Calculated properties

gas-phase ion-pair formation e⁻ + InF3(NHMe2) → InF2(NHMe2)⁺ + F⁻ + e⁻
functional: PBE0-D3(BJ)//ωB97X-D3(BJ)
remark: not checked against measurements
thermodynamic threshold energy at 0 K: 8.67 eV